{"formula": "Au6Ba5", "sg": "#65", "xc": "r2SCAN meta-GGA", "magnetization M [μB per atom]": 0.00}
{"formula": "NaPd4Si4", "sg": "I422", "xc": "r2SCAN meta-GGA", "E_f [eV per atom]": -0.52}
{"formula": "Li6O2Te", "sg": "#225", "xc": "HSE06 hybrid DFT", "calculated band gap E_g [eV]": 2.51}
{"formula": "YMgSn", "sg": "I4/mmm", "xc": "r2SCAN meta-GGA", "density [g cm⁻³]": 5.02, "energy relative to competing phases [meV atom⁻¹]": -66, "cohesive energy of the solid [eV per atom]": 3.71, "density of states at the Fermi level [per eV per atom]": 0.33}